Simulation summary

formula & space group & system & theory & remark & result \\
\hline
Ga-Zn-O in the amorphous phase (Ga:Zn at. ratio 2:1) & - & Ga atom (bonded to 4 O; 2.46 Å from the defect) at an O vacancy holding two H (charge +2; as one H on metal and a hydroxyl; the missing O was bonded to 3 Ga; nearest metals Ga at 1.6 Å, Ga at 2.0 Å, Ga at 2.7 Å, Ga at 3.4 Å and Ga at 3.4 Å) & r2SCAN meta-GGA & not checked against measurements; a learned potential made the glass; includes a lasting rearrangement of the glass; without the cell's charged background, about 0.2 eV higher per unit of positive charge; with the core hole its sign may differ & initial-state Ga 1s core-level binding energy shift relative to the Ga average in the defect-free film 0.32 eV; initial-state Ga 1s core-level binding energy shift relative to the same atom in the defect-free structure 0.12 eV \\
dissociative electron ionisation of an isolated WOCl molecule into WCl⁺, atomic oxygen and 2 outgoing electrons & - & - & B2GP-PLYP-D3(BJ)//ωB97X-D3(BJ) & not checked against measurements & thermodynamic threshold energy at 0 K 15.62 eV \\
gas-phase dissociative ionization e⁻ + c-C2H4O → C2H3O⁺ (SMILES [CH]1CO1) + H + 2 e⁻ & - & parent molecule: ethylene oxide & CCSD(T)//ωB97X-D3(BJ) & - & thermodynamic threshold energy at 0 K 11.94 eV \\
the reaction Ta(CH3)3Cl2(g) + 4 [Al(CH3)2Cl]2(g) → Al3Ta(s) + 5 Al(CH3)Cl2(g) + 14 CH3(g) & - & - & CCSD(T) with measured sublimation enthalpies and rev-vdW-DF2's formation energy of the solid & - & reaction enthalpy at 298 K 26.88 eV \\
clean CaO(100) surface & - & reaction Ca(Me2amd)2* + 2 H* (on O) → Ca vacancy holding 2 H + Ca(Me2amd)2(g) (Me2amd = N,N'-dimethylacetamidinate) at a top Ca atom (originally bonded to 5 O), 1.37 nm² surface cell & HSE06-D3(BJ)//r2SCAN+rVV10 & not checked against measurements; a state may be metastable & energy required for desorption of the etch product 4.35 eV \\
polar o-phase (Pca21) Hf$_{0.5}$Zr$_{0.5}$O$_{2}$ (111) film with 5 layers of metal ions and vacuum on both sides & - & polar axis c, Hf and Zr in alternate planes, at -1.5% biaxial strain, with 1 × (OH⁻ added on the positive face and H⁺ added on the negative face) per 44 Å² cell & r2SCAN on r2SCAN+rVV10 geometries & not checked against measurements & γ$_{surf}$ (mean of both faces, relative to the equally strained crystal and free H2O at 0 K) 0.92 J/m2; energy relative to the bulk monoclinic (P21/c) phase without strain and free H2O at 0 K 331.6 meV per cation; relative energy of the identically strained bulk counterpart (unstrained monoclinic P21/c bulk taken as zero) 79.9 meV per cation; ΔE per surface charge pair added by H$_{2}$O uptake, vs. the bare slab (negative if favorable) -2.405 eV \\
single O dopant replacing a host atom 3.9 Å under the Pd(100) surface & - & relaxed O position: off-site & rev-vdW-DF2 & - & O height above the topmost atoms of the clean surface -3.23 Å; shift of O from its lattice site 1.13 Å; shortest d(O–Pd) 1.99 Å; Bader charge on O -0.66 e; max. host atom displacement 0.09 Å \\
non-crystalline In–Ga–Zn oxide with [In]:[Ga]:[Zn] = 3:1:2 & - & In atom (neighbours O at 2.11, 2.13, 2.30, 2.32 and 2.33 Å; H at 1.82 Å; nearest metal Zn at 3.03 Å; 1.82 Å from the defect) at an O vacancy holding two H (charge 0; as two H on metals; the missing O was bonded to 4 In; nearest metals In at 1.9 Å, In at 2.2 Å, In at 2.4 Å, In at 2.4 Å and Ga at 3.4 Å) & LAK ΔSCF on r2SCAN geometries & not checked against measurements; a learned potential made the glass & In 3d core-level binding energy shift relative to the In average in the defect-free film 0.25 eV \\
Si substituting for Co at the coincidence interface of Si-terminated CoSi2(111) with N-terminated wurtzite AlN(000-1) & - & 1.10 nm² per antisite atom, 9:13 surface unit cells, rotation angle 13.9°, misfit strains of 0.7% and 0.7% taken up by AlN & r2SCAN meta-GGA & not checked against measurements; an idealized interface, with no sites tried inside the AlN; the conductor would break within itself first & surface segregation energy of an antisite defect in bulk CoSi$_{2}$ to the CoSi$_{2}$ fracture surface, negative if bound -1.48 eV \\
gas-phase dissociation SiF3(NEt2)⁻ → SiF3⁻ + NEt2 & - & - & ωB97M-V//ωB97X-D3(BJ) & not checked against measurements; the ion is at best metastable; a dipole-bound anion wouldn't show in this basis & E$_{diss}$ at 0 K 1.20 eV \\
monoclinic hafnia & P2$_{1}$/c & substitutional Cr on the Hf site (CrHf), overall spin moment 2 μB when the defect charge is 0, 3 μB when it is -1 & DD-r2SCAN & such values missed their lab check & full width at half maximum of the emission band at 0 K for electron capture at charge 0 0.63 eV \\
Y-doped layered hexagonal GaN (8.33% of cation sites, layers held flat) & - & epitaxially strained to the (0001) plane of the wurtzite phase at +3% biaxial strain, single Ga$_{44}$Y$_{4}$N$_{48}$ SQS & r2SCAN+rVV10 & - & mean net Bader charge of Ga 1.69 e; mean net Bader charge of Y 2.00 e; mean net Bader charge of N -1.71 e \\
polar dissociation of an isolated AlCl(NH2)2 molecule to AlCl(NH2)⁺ and NH2⁻ by electron impact & - & - & PBE0-D3(BJ)//ωB97X-D3(BJ) & not checked against measurements & thermodynamic threshold energy at 0 K 11.21 eV \\
elementary step SiH$_{2}$N(CH$_{3}$)$_{2}$* → N(CH$_{3}$)$_{2}$* + SiH$_{2}$* over the Si termination of C49-TiSi$_{2}$(021) indexed with a < c < b & - & - & harmonic transition-state theory on optB88-vdW//rev-vdW-DF2 & the same calculation in rev-vdW-DF2 missed its lab check on barriers; no saddle was found on the path & log10 of the rate constant of the forward reaction in s⁻¹ at 200 °C 12.5; log10 of the rate constant of the forward reaction in s⁻¹ at 300 °C 13.0; log10 of the rate constant of the forward reaction in s⁻¹ at 400 °C 13.1; log10 of the reverse reaction rate per site in s⁻¹ at unit coverages and 300 °C 9.7 \\
ruthenium & P6$_{3}$/mmc & (0001) cleavage through a layer of interstitial B, B areal density 3.95 nm⁻², i.e. 1 per 4 in-plane primitive cells, uncharged cell, interlayer spacing 2.13 Å at the cut & RPBE on rescaled r2SCAN geometries & not checked against measurements & segregation energy per B atom from the bulk to the relaxed fracture surface (negative for an embrittler) -0.94 eV; relative shift of the relaxed separation work from the pure-crystal value -11.9 %; relaxed work of separation W$_{sep}$ (both surfaces combined) 4.29 J/m2 \\
the reaction (Cp)* → cyclo[CCHCHCHCH]* + H* on Al-terminated RuAl(100) & - & - & harmonic transition-state theory on optB88-vdW//rev-vdW-DF2 & the same calculation in rev-vdW-DF2 missed its lab check on barriers & log10 of the rate constant of the forward reaction in s⁻¹ at 200 °C -4.0; log10 of the rate constant of the forward reaction in s⁻¹ at 300 °C -1.2; log10 of the rate constant of the forward reaction in s⁻¹ at 400 °C 0.8; log10 of the reverse reaction rate per site in s⁻¹ at unit coverages and 300 °C 1.2 \\